First-principles data

Compound  Case  Method  Remark  Result
atomic Cl on Cl-precovered (6.9 nm⁻²) Al/Rh-terminated RhAl(110)  supercell area of 1.01 nm²  rev-vdW-DF2  -  nearest surface Al distance from adsorbate Cl 2.33 Å; nearest surface Rh distance from adsorbate Cl 2.54 Å
SiHCl3 adsorbed at the bare (10-10) facet of AlN  molecularly adsorbed at 1.08 per nm²  r²SCAN+rVV10  partly dissociated, with a bond stretched by over 18%; at best metastable, as a reacted form is lower in r2SCAN+rVV10  minimum Cl-Al distance between adsorbate Cl and surface Al 2.26 Å; minimum Si-N distance between adsorbate Si and surface N 1.72 Å; minimum H-Al distance between adsorbate H and surface Al 1.72 Å; largest Si-Cl bond length change, adsorbed minus free molecule 0.484 Å; largest Si-H bond length change, adsorbed minus free molecule 0.236 Å